formula; system; functional; shortest Rh–Al bond length between adsorbate and surface [Å]; shortest bond between an Rh atom of the adsorbate and an Rh atom of the surface [Å]; Rh–C bond length in the adsorbate [Å]; C–O bond length in the adsorbate [Å]
Rh(CO) adsorbed on the AlCl-precovered (4.9 nm⁻²), Al/Rh-terminated RhAl(110) surface; surface cell area 1.01 nm²; rev-vdW-DF2; 2.56; 2.91; 1.90; 1.15